First-principles data

At the WC level, the (001) face of RhRu2 (space group No. 63) (t_film = 10.7 Å) (remark: doubtful: it includes the strain energy of another functional's geometry) shows a surface energy of 2.9 J/m². According to r²SCAN, the (11-20) face of Ni2PdPtSi2 (space group No. 156) (t_film = 3.9 Å) (remark: doubtful: it includes the strain energy of another functional's geometry) has a surface energy of 1.5 J/m². According to EAM (force field), the (10-10) face of hcp ruthenium (space group No. 194) (t_film = 9.4 Å) has a surface energy of 2.9 J/m². At the r²SCAN level, the (11-20) face of ZrSiC2 (space group No. 160) (t_film = 4.9 Å) shows a surface energy of 1.7 J/m².